When La on Sr's site in rock-salt SrSe (space group Fm-3m) is calculated with HSE06 (remark: further charges may be stable), the transition level above valence band (+1/0) is 3.02 eV and the transition level below conduction band (+1/0) is 0.05 eV.
We ran PBE0 on the copper-nitrogen pair (Cu_Zn–N_O) in B4 ZnO and found that its transition level above valence band (+3/+2) is 0.93 eV, its transition level above valence band (+2/0) is 1.13 eV and its transition level above valence band (0/-1) is 1.88 eV.
We ran r2SCAN on the (021) surface of Bi2Al4O9 (space group Pbam) (ending in O over AlO) and found that its surface energy is 1.26 J/m2.
We ran r2SCAN+rVV10 with HSE06 band edges on a copper-on-zinc antisite defect in kesterite-type Cu2ZnGeTe4 and found that its transition level above valence band (0/-1) is 0.02 eV and its transition level below conduction band (0/-1) is 0.53 eV.